Simulation summary

Within r2SCAN, Rh on Ge's site in GeSi3 (P-4m2) (an ordered alloy) (remark: may be far off, from a poor partition) is found to have a Bader charge of the Rh atom in charge state +1 of -1.35 e, a Bader charge of the Rh atom in charge state 0 of -1.38 e and a Bader charge of the Rh atom in charge state -1 of -1.42 e.
A Rh-on-Zn substitution in zinc oxide was studied in r2SCAN, where its Bader charge of the Rh atom in charge state +3 equals 1.67 e, its Bader charge of the Rh atom in charge state +2 equals 1.51 e and its Bader charge of the Rh atom in charge state 0 equals 0.99 e.
Rh on Zn's site in ZnInGaO4 (R3m) was studied in r2SCAN, where its Bader charge of the Rh atom in charge state +3 equals 1.73 e, its Bader charge of the Rh atom in charge state +2 equals 1.54 e, its Bader charge of the Rh atom in charge state +1 equals 1.33 e and its Bader charge of the Rh atom in charge state 0 equals 0.98 e.
Within r²SCAN+rVV10, the added Rh atom (originally bonded to 3 Rh) carrying 2 Cl and 2 CO on (111) surface of rhodium with one adatom (1.55 nm^2 surface supercell) (remark: its electronic state is in doubt; r2SCAN+rVV10's magnetism here may be an artefact) is found to have a Bader atomic charge of Rh of 0.44 e, a total Bader charge on the ligands of -1.44 e, a Rh atom outward displacement of 0.18 Å, a shortest bond length between the Rh atom and the surface of 2.48 Å and a remaining back-bond count of the Rh atom to the surface of 3.
Within r²SCAN+rVV10, a Rh-on-In substitution in indium arsenide (remark: this charge state isn't settled) is found to have a Bader charge of the Rh atom in charge state +2 of -0.03 e and a Bader charge of the Rh atom in charge state 0 of -0.09 e.